Calculations on the reaction Co(CH3N(CH3)CH2CHN(CH3)CH3)Cl* → CoCl* + CH3N(CH3)CH2CHN(CH3)CH3* on Co(0001) with harmonic transition-state theory on optB88-vdW//rev-vdW-DF2 (remark: the same calculation in rev-vdW-DF2 missed its lab check on barriers; a lower minimum than the products' lies just after the saddle; an earlier saddle may be higher) yield a log10 k_b (s⁻¹ per site, unit coverages) at 300 °C of 7.1.

With r2SCAN meta-GGA, we obtain for a free-standing [10-10] nanowire (d = 1.05 nm) of Re (space group No. 194) (longitudinal transport at 300 K, 28 atoms per period, from projections onto atom-centered spheres) (remark: magnetic here, unlike the bulk, perhaps spuriously; functionals differ widely on its moments) a ballistic conductance fraction at undercoordinated sites of 77.0 %.

Calculations on the product complex of the gas-phase ligand exchange TaHI4 + SiH4 → TaH2I3 + SiH3I (singlet) with ωB97X-D3(BJ) yield a silicon–iodine distance for the bond that the reaction forms of 2.45 Å and a Mayer bond order (MBO) of the Si–I bond created during the reaction of 1.02.

With r2SCAN meta-GGA, we obtain for vacancy-mediated migration of cadmium in TiB2 (space group No. 191) (substitutional on the Ti site, paired with V_Ti) a net Bader charge of the Cd atom in the transition state of 0.59 e, a Cd magnetic moment at the saddle point of 0 μB, a relaxation volume at the saddle point of 10.6 Å³, a nearest cadmium-boron distance at the transition state of 2.35 Å and a nearest cadmium-titanium distance at the transition state of 2.62 Å.

Calculations on *MoCl5 → *MoCl4 + *Cl on CO*-precovered Mo(321), 7.2 CO* nm⁻² (supercell area of 1.11 nm²) with rev-vdW-DF2 (remark: the layer rearranges into a higher form than its reference, and a lower one may exist) yield a length of the breaking Mo-Cl bond in the transition state of 3.15 Å, a magnitude of the imaginary vibrational wavenumber at the saddle point, slab kept rigid of 69 1/cm, a net Bader charge of the adsorbate at the transition state of -1.56 e and a ΔZPE‡ (forward) of -0.02 eV.

Calculations on an isolated Co adatom on the single-layer Al0.75Co0.25/Al(111) surface alloy with GGA-PBEsol (remark: a lower site may have been missed; the adatom is metastable, as it's lower once it enters or rearranges the surface; the adatom is partly embedded, or the surface buckles under it; probably depends on the cell's size; the clean slab's structure differs between functionals; the added element's arrangement is assumed) yield a shortest adatom–Al bond length at the global-minimum site of 2.27 Å, a height above the topmost atom of the clean surface at the most stable adsorption site of -0.93 Å, a Bader charge q in the most favorable site of -2.43 e and an adatom local spin magnetic moment, magnitude, by Hirshfeld analysis at the energetically most favourable site of 0.00 μB.

Calculations on the band of the Si-Br stretch of Br bonded to Si (mixed with the motion of the slab's own bonds; one mode per cell) at the reacting site before the step Br* + H* → HBr(g) (at the two atoms of one dimer (Si-Br and Si-H)) on otherwise uncovered (001) face of silicon in its 2×1 reconstruction (2.4 nm² surface cell) with rev-vdW-DF2 yield a d_avg of the bonds involved in the stretching mode of 2.269 Å.

With r2SCAN on HSE06 geometries, we obtain for Ga_P in InP (charge 0, spin 1, about C3v symmetry, nucleus: In with 1 Ga at 2.54 Å and 3 P at 2.57 Å, 2.54 Å from the atom with the most spin) (remark: the ground state is unsure; the isotropic part lacks core polarization; in a test radical the isotropic part was over 25% off the all-electron value) a ¹¹⁵In isotropic hyperfine constant of -90.4 MHz and an anisotropic ¹¹⁵In hyperfine interaction constant b (A∥ = a + 2b) of -2.03 MHz.

With rev-vdW-DF2, we obtain for the reaction Ni(cyclo[CCHCHCHCH])(NO)* → Ni(NO)* + cyclo[CCHCHCHCH]* on Al-terminated NiAl(100) (remark: this method puts whole depositions too far uphill; an adsorbate's ring lies on the surface, and has nearly left its metal) a reaction energy with each species adsorbed separately of 0.16 eV.

With ωB97M-V//ωB97X-D3(BJ), we obtain for the gas-phase dissociation Pt(CO)3(SMe2)⁺ → Pt(CO)2(SMe2)⁺ + CO (remark: not checked against measurements) a dissociation energy at 0 K of 0.60 eV.

Calculations on an N atom (bonded to 3 Si at 1.71 to 1.76 Å; 3.6 Å from the defect's centre; 5.3 Å into the amorphous Si3N4 from the interface at the N face (000-1) of GaN) at an N vacancy (charge -1; 3.7 Å into the amorphous Si3N4 from the interface at the Ga face (0001) of GaN) in a stack of slab of GaN with Si3N4-covered polar faces with PBEsol ΔSCF on HSE06 geometries (remark: atoms' shifts narrowly missed their lab check; one small model of the interface; includes a wider rearrangement of the stack; atoms move off their sites; a lower structure may be missing) yield a change in the same atom's N 1s binding energy on introducing the defect of -0.42 eV, a N 1s binding-energy shift excluding final-state screening, vs. the same atom with no defect of -0.46 eV and a final-state component of the N 1s CLS vs. the same atom in the defect-free cell of 0.04 eV.

Calculations on an O vacancy holding one H (charge 0; as H on metal; the missing O was bonded to 1 In, 1 Ga and 1 Zn; nearest metals Zn at 1.7 Å, Ga at 1.8 Å, In at 2.3 Å, Zn at 3.4 Å and Zn at 3.5 Å) in amorphous In-Ga-Zn oxide (In:Ga:Zn = 5:1:6) with r2SCAN meta-GGA (remark: not checked against measurements; a learned potential made the glass; it may ionize in a larger cell; this form is never the stable one in HSE06) yield a standard deviation of the complete electron paramagnetic resonance line shape from hyperfine coupling to indium, gallium and hydrogen nuclei of 70.5 mT, a standard deviation σ of the entire In, Ga and H hyperfine pattern in ESR after removing the nucleus with the largest contribution of 13.5 mT and a fractional spin participation ratio in a supercell of approximately 160 atoms of 0.044.

Calculations on Au_i in rocksalt PbSe (space group No. 225) (Δμ_i = 0 for all elements, relative to the elemental phases) with r2SCAN+rVV10 with HSE06 band edges (remark: a lower state may be missing; not checked against measurements) yield a defect formation enthalpy with the Fermi energy at midgap of 1.35 eV and an equilibrium charge state for a mid-gap Fermi level of 1 e.

Calculations on monoclinic Hf0.5Zr0.5O2, space group P21/c, with Ti substituted on 12.5% of the cation sublattice (lattice-matched to the polar phase's (001) plane under -2% biaxial strain, own minimum-energy orientation, cation disorder from a single Hf14Zr14Ti4O64 SQS) with GGA-PBEsol (remark: not checked against measurements) yield a mean static dielectric constant at fixed strain of 20.7, a clamped out-of-plane static dielectric constant with the long axis normal to the film and the 2-fold axis in-plane of 16.8, an average high-frequency dielectric constant ε_∞ of 5.45, a lowest principal static dielectric constant at constant strain of 16.4, an intermediate principal value of the clamped static dielectric tensor of 22.4 and a maximum principal value of the clamped static dielectric tensor (constant strain) of 23.2.

Calculations on migration of the cobalt interstitial in TaN (space group No. 189) with PBEsol on r2SCAN geometries (remark: not checked against measurements; may not be converged with the cell's size) yield a highest saddle-point energy along the Co diffusion path relative to bulk Co of 7.01 eV.

With transition-state theory on r2SCAN+rVV10, we obtain for Na/m-ZrO2(-111) (single adatom, clean surface) (remark: this method missed its lab check on barriers) a per-path rate constant for hopping in the direction with the second-lowest barrier at 25 °C of 430 s⁻¹, a per-path rate constant for hopping in the direction with the second-lowest barrier at 100 °C of 58000 s⁻¹, a per-path rate constant for hopping in the direction with the second-lowest barrier at 250 °C of 1.6e+07 s⁻¹ and a per-path rate constant for hopping in the direction with the second-lowest barrier at 400 °C of 3.5e+08 s⁻¹.

With r2SCAN meta-GGA, we obtain for an O atom (bonded to 2 Ga and 1 Zn; 2.49 Å from the defect) at interstitial H (charge -1; as H on metal; nearest metals Zn at 1.6 Å, Ga at 2.1 Å, Ga at 2.4 Å, Zn at 3.0 Å and Zn at 3.1 Å) in amorphous Ga-Zn oxide (Ga:Zn = 1:1) (remark: not checked against measurements; a learned potential made the glass; usually not the lowest form at this charge; without the cell's charged background, about 0.2 eV higher per unit of positive charge; with the core hole its sign may differ) a ΔE_B(O 1s, initial state) with respect to the pristine-film O average of 0.00 eV and an initial-state ΔBE(O 1s) vs. the same atom without the defect of -0.11 eV.

Calculations on the reaction Sc(MeCp)3(g) + SiH3Cl(g) → ScSi(s) + 3 cyclo[C(CH2)CHCHCHCH](g) + 5/2 H2(g) + HCl(g) with rev-vdW-DF2 (remark: this method missed its lab check, putting depositions too far uphill) yield a ΔE_rxn (electronic) of 6.14 eV, a free energy of reaction, ΔG_r, at 200 °C and a partial pressure of 1 bar for each gas of 2.67 eV, a free energy of reaction, ΔG_r, at 300 °C and a partial pressure of 1 bar for each gas of 2.06 eV and a free energy of reaction, ΔG_r, at 400 °C and a partial pressure of 1 bar for each gas of 1.45 eV.

Calculations on an H atom (neighbours Zn at 1.56 Å (which has 3 O); nearest O at 2.57 and 2.69 Å) at an O vacancy holding one H (charge -1; as H on metal; the missing O was bonded to 1 In, 1 Ga and 1 Zn; nearest metals Ga at 1.6 Å, In at 1.9 Å, Zn at 1.9 Å, Ga at 3.2 Å and In at 3.5 Å) in a-InGaZnO4 (cooling rate 3 K/ps) with LAK on r2SCAN geometries (remark: such values missed their lab check, which had only other elements; a learned potential made the glass; metals trap two of the electrons, and in HSE06 such forms are almost never as stable as charge +1; includes a lasting rearrangement of the glass) yield a ²H QCC (C_Q) of 0.063 MHz and a η_Q of 0.08.

Calculations on Ni at the Rh(111)/TaN(0001) coincidence interface with Ta-terminated WC-type TaN (solute on the most open Rh site, one per 1.00 nm², 16:13 cell match, 13.9° rotation, TaN strain 1.5% and 1.5%) with r2SCAN meta-GGA (remark: not checked against measurements; an idealized interface, with no sites tried inside the TaN) yield a solute binding energy relative to a substitutional site in bulk Rh, negative if bound of 0.02 eV.

With HSE06-D3(BJ)//r2SCAN+rVV10, we obtain for the reaction Sb(CH3)3(g) → Sb(CH3)2* + CH3* (dissociative adsorption; Sb(CH3)2 goes to the P atom and CH3 to the Ga atom) at the two atoms of one dimer (bare Ga and bare P) on adsorbate-free GaP(001)-2×4 with mixed dimers (cell area 2.36 nm²) (remark: r2SCAN+rVV10 missed its lab check on barriers) a transition-state energy above the adsorbed reactants of 1.62 eV, a transition state energy E_TS referenced to the non-interacting reactants of 0.50 eV and a reverse activation energy of 1.97 eV.

With PW6B95-D3(BJ)//ωB97X-D3(BJ), we obtain for the reactant complex of the gas-phase reaction CoCp(CO)2 + Si(OH)(OSiH3)3 → Co(OH)(CO)2 + Si(OSiH3)3(cyclo[CHCHCHCHCH]) (singlet; second reactant: a molecular model of a lone silanol; surface modeled: silica) (remark: not checked against measurements) an enthalpy minus the summed enthalpies of the isolated reactants, all at 298 K of -33.2 kJ/mol.

Calculations on the band of the skeletal bend at N bonded to two C and Hf (mixed with the skeletal bend at Hf bonded to N and four O; one mode per cell) at the reacting site before the step O-Hf(NEtMe)(OH)2* + H2O → O-Hf(OH)3* + HNEtMe (earlier: Hf(NEtMe)4 binds at O-H and loses NEtMe as HNEtMe, then H2O replaces the grafted group's NEtMe with OH, releasing HNEtMe (twice)) on α-cristobalite SiO2(101) with 4.9 single silanols per nm² (1.6 nm² cell) with rev-vdW-DF2 (remark: not checked against measurements) yield an infrared band strength per cell for out-of-plane polarisation of 20 km/mol.

Calculations on the (Hf_Al–Ga_Al) defect complex in θ-Al2O3 (net charge 0, electron spin 1/2, host Al sites with 4 bonds to O averaging 1.77 Å and 6 averaging 1.93 Å, symmetry close to C1) with DD-PBE0 on HSE06 geometries (remark: this charge is never the stable one) yield a sum of Al atomic spin populations of 0.11 electrons, a sum of Ga atomic spin populations of 0.17 electrons, a sum of Hf atomic spin populations of 0.33 electrons and a sum of O atomic spin populations of 0.39 electrons.

Calculations on an O atom (bonded to 2 W at 2.03 to 2.45 Å and 2 Hf at 2.12 to 2.35 Å; 2.4 Å from the defect's centre; 1.7 Å into the orthorhombic Hf0.5Zr0.5O2 from the electrode's outer plane that the polarization points away from) at interstitial H (0.9 Å outside the electrode's outer plane that the polarization points away from) in a stack of orthorhombic Hf0.5Zr0.5O2 between W(001) electrodes with 6.0 more O per nm² with PBEsol ΔSCF on r2SCAN geometries (remark: atoms' shifts narrowly missed their lab check; one small model of the interface; the stack has a lower, rebuilt form; the oxide's binding energies are probably too high) yield an O 1s XPS peak position in binding energy (E_F = 0, calibrated to one measured peak) of 530.29 eV.

With LAK on r2SCAN geometries, we obtain for an O atom (bonded to 1 In and 2 Ga; to 2 Ga without the defect; 2.67 Å from the defect) at interstitial H (charge -1; as H on metal; nearest metals In at 1.7 Å, Ga at 2.3 Å, Ga at 2.7 Å, Ga at 2.9 Å and Ga at 3.0 Å) in amorphous indium gallium oxide with an atomic In:Ga ratio of 1:5 (remark: such values missed their lab check; a learned potential made the glass; usually not the lowest form at this charge; includes a lasting rearrangement of the glass) a ¹⁷O QCC (C_Q) of 4.94 MHz.

With r2SCAN+rVV10 on rescaled r2SCAN geometries, we obtain for Br trapped at a vacancy of Ta in Ta2N (space group P-31m) (Br next to 7 Ta and 4 N, including the vacancy's formation, Br taken from HBr with release of H2, removed Ta referred to the pure element) (remark: not checked against measurements) a solution energy without ZPE correction of 4.66 eV and a zero-point-corrected dissolution energy (zero-point term from r²SCAN) of 4.67 eV.

With r2SCAN molecular dynamics, we obtain for the O PKA in HfO2 (monoclinic baddeleyite lattice (a < b < c, β = 99°), recoil atom with 4-fold Hf coordination, simulation box of 192 atoms at 0 K, initial velocity roughly 3° from [100] and 61° from the vector to a bonded neighbor, along a line passing 1.1 Å from the O atom 2.8 Å in front) (remark: this method missed its lab check in oxides; from the kinematics of one head-on collision with a free atom) a minimum incident H ion energy to transfer the threshold displacement energy (any surviving defect) of 184 eV, a minimum incident He ion energy to transfer the threshold displacement energy (any surviving defect) of 64.0 eV, a minimum incident B ion energy to transfer the threshold displacement energy (any surviving defect) of 42.6 eV, a minimum incident F ion energy to transfer the threshold displacement energy (any surviving defect) of 41.3 eV, a minimum incident Ar ion energy to transfer the threshold displacement energy (any surviving defect) of 50.2 eV and a minimum incident As ion energy to transfer the threshold displacement energy (any surviving defect) of 70.7 eV.

With DD-RSH-CAM, we obtain for Mg_In in ordered In0.25Al0.75P (space group No. 215) (alloy with ordered site occupancies) (remark: this charge state isn't settled) a d_NN(Mg–P) at q = 0 of 2.47 Å, an off-center displacement of Mg (charge state 0) of 0.02 Å, a d_NN(Mg–P) at q = -1 of 2.49 Å and an off-center displacement of Mg (charge state -1) of 0.00 Å.

With r2SCAN+rVV10//rev-vdW-DF2, we obtain for the reaction MoH(Cp)* → Mo(Cp)* + H* on Si-terminated Mo5Si3(110) (remark: this method puts whole depositions too far uphill) a reaction energy with each species adsorbed separately of -0.11 eV.

With r2SCAN-D4/SMD//B3LYP-D4, we obtain for the cleavage of the Si–O bond in the cluster model Si(NH2)3–OSiH3 of silicon oxynitride by two HF in water (1 M pre-complexed etchant, +3 explicit H2O, associative route) (remark: this method missed its lab check; probably overstates the barrier, as another protonated group would leave first) a Gibbs free energy barrier at 25 °C (largest rise from the reactants or any preceding minimum) of 71.8 kJ/mol and a decadic logarithm of the Eyring–Polanyi rate per bond in s⁻¹ at 25 °C with the pre-formed etchant complex at 1 mol dm⁻³ of 0.2.

With r2SCAN+rVV10, we obtain for perovskite SrZrO3 with 1 Y substituting for Zr and 1 H interstitial per 8 formula units (stress-free P1 cell, most stable ordering found, pseudocubic frame with a ≤ b ≤ c) (remark: not checked against measurements; includes local shifts around the defects) a mean Zr polar displacement along the a axis of 0.017 Å, a mean polar off-centring of zirconium along the b axis of 0.011 Å and an average polar shift of Zr in the c direction of 0.003 Å.